DFT results

Within CCSD(T)//ωB97X-D3(BJ), the loss of Cl⁻ from RuOCl2 on gas-phase electron attachment to leave neutral RuOCl (remark: not checked against measurements; some of this molecule's thresholds have a large triples correction; a ground state's spin is unsure; spin-contaminated) is found to have a thermodynamic threshold energy at 0 K of 0.08 eV.
gaseous InMe2(tBu) (name: (tert-butyl)dimethylindium) was studied in binary-encounter-Bethe (BEB) theory on Hartree-Fock orbitals with an ωB97M-V threshold (remark: not checked against measurements), where its total electron-impact ionization cross section at 70 eV equals 21.1 Å², its total electron-impact ionization cross section at 100 eV equals 20.5 Å², its total electron-impact ionization cross section at 200 eV equals 16.4 Å², its total electron-impact ionization cross section at 500 eV equals 9.69 Å² and its total electron-impact ionization cross section at 1000 eV equals 5.91 Å².
Within DFT-PBEsol, zincblende Al0.67Sc0.33N containing substitutional Be (2.08 at.%, cation basis) and O (2.08 at.%, anion basis) (zero pressure, one Al31Sc16BeN47O SQS) (remark: not checked against measurements) is found to have an a-axis lattice constant of 4.527 angstrom.
Within r²SCAN ΔSCF on r²SCAN+rVV10 geometries, a Cl atom (bonded to 2 Zn of the surface) of reacted Cl2 (split into Cl (on Zn) and Cl (on O and Zn)) on bare a-InGaZnO4 surface (adsorbed at a surface density of 0.86 × 10¹⁴ per cm²) (remark: its lab check passed, but had no case like this; one small patch, and a learned potential made the glass; other products may be lower) is found to have a binding energy Eb of the chlorine 2p3/2 level with respect to the vacuum level of the surface without adsorbates (calibrated to one measured line) of 205.02 eV.
the reaction cyclo[C(CHC)CHCHCHCH]* → CHCHCHC(CH)CHC* on Ru(0001) precovered with 3.9 O per nm² (1.02 nm² surface supercell) was studied in optB88-vdW//rev-vdW-DF2 (remark: the same calculation in rev-vdW-DF2 missed its lab check on clean surfaces' barriers), where its transition-state destabilization relative to the clean surface, both energies referenced to the gas (positive = less stable) equals 0.87 eV.
An O atom (bonded to 2 In and 2 Zn; 2.83 Å from the defect) at an O vacancy (charge +2; the missing O was bonded to 2 In and 1 Zn; nearest metals Zn at 2.1 Å, In at 2.4 Å, In at 2.4 Å, Zn at 3.0 Å and In at 3.3 Å) in amorphous In-Ga-Zn-O (In:Ga:Zn = 5:1:6) was studied in HSE06 on r²SCAN geometries (remark: such values missed their lab check; a learned potential made the glass; includes a lasting rearrangement of the glass), where its C_Q (e²qQ/h) of ¹⁷O equals -2.84 MHz.
the loss of H⁻ from PH2(NH2) on gas-phase electron attachment to leave neutral PH(NH2) was studied in PBE0-D3(BJ)//ωB97X-D3(BJ) (remark: not checked against measurements; a structure keeps a stray imaginary mode), where its thermodynamic threshold energy at 0 K equals 2.45 eV.
Within DFT (r2SCAN), F on O's site next to a vacancy of O in alpha-Al2O3 (space group R-3c) (charge -1, atom: Al with 3 O at 1.96 to 2.12 Å and 1 Al at 2.46 Å, 1.2 Å from the defect) (remark: leaves out electrons in basins with no nucleus) is found to have a net Bader charge on Al in the ground state of 2.03 e and a change in Al Bader charge relative to the perfect crystal of -0.48 e.